Computed values

When CsTlCuCl₄ in P2₁/m, monoclinic is calculated with r²SCAN+U+rVV10, the Cu–Cl nearest-neighbor distance is 2.22 angstrom, the Tl–Cl nearest-neighbor distance is 3.08 angstrom and the Cs–Cl nearest-neighbor distance is 3.43 angstrom.
When Na₃MnCr₂S₆ in C2/m, monoclinic is calculated with r²SCAN, the Cr–S nearest-neighbor distance is 2.42 angstrom, the Mn–S nearest-neighbor distance is 2.42 angstrom and the Na–S nearest-neighbor distance is 2.74 angstrom.
When Hf₆MnRh₅ in Immm, orthorhombic is calculated with r²SCAN, the Hf–Rh nearest-neighbor distance is 2.74 angstrom and the Hf–Mn nearest-neighbor distance is 2.77 angstrom.
When Hf2ZrNiIr2Al3 in Amm2 is calculated with r²SCAN, the Ni–Al nearest-neighbor distance is 2.44 angstrom, the Ir–Al nearest-neighbor distance is 2.71 angstrom, the Hf–Ir nearest-neighbor distance is 2.75 angstrom and the Zr–Ir nearest-neighbor distance is 2.77 angstrom.
When AgICl₂ in C2/m, monoclinic is calculated with r²SCAN+rVV10, the I–Cl nearest-neighbor distance is 2.59 angstrom and the Ag–Cl nearest-neighbor distance is 2.73 angstrom.
When Ti₃NbB₄ in Pm, monoclinic is calculated with r²SCAN, the B–B nearest-neighbor distance is 1.82 angstrom, the Ti–B nearest-neighbor distance is 2.35 angstrom and the Nb–B nearest-neighbor distance is 2.38 angstrom.
We ran r²SCAN+rVV10 on Tl₄Sn₅Sb₈Se₂₄ in C2/m, monoclinic and found that its Sb–Se nearest-neighbor distance is 2.60 angstrom, its Sn–Se nearest-neighbor distance is 2.66 angstrom and its Tl–Se nearest-neighbor distance is 3.22 angstrom.
When sanguite (KCuCl₃) is calculated with r²SCAN+rVV10, the Cu–Cl nearest-neighbor distance is 2.23 angstrom and the K–Cl nearest-neighbor distance is 3.13 angstrom.
When La₂ZnSb₄ in P-4m2, tetragonal is calculated with r²SCAN+rVV10, the Zn–Sb nearest-neighbor distance is 2.66 angstrom, the Sb–Sb nearest-neighbor distance is 3.12 angstrom and the La–Sb nearest-neighbor distance is 3.29 angstrom.
We ran r²SCAN on Ce₂Sc₃Si₄ in Pnma, orthorhombic and found that its Si–Si nearest-neighbor distance is 2.49 angstrom, its Sc–Si nearest-neighbor distance is 2.77 angstrom and its Ce–Si nearest-neighbor distance is 3.00 angstrom.
We ran r²SCAN on KSmHP₃O₁₀ in P-1, triclinic and found that its H–O nearest-neighbor distance is 1.01 angstrom, its P–O nearest-neighbor distance is 1.49 angstrom, its Sm–O nearest-neighbor distance is 2.35 angstrom and its K–O nearest-neighbor distance is 2.70 angstrom.
When Ag₂(O₂)F₃ in P-1, triclinic is calculated with r²SCAN, the O–O nearest-neighbor distance is 1.22 angstrom and the Ag–F nearest-neighbor distance is 2.11 angstrom.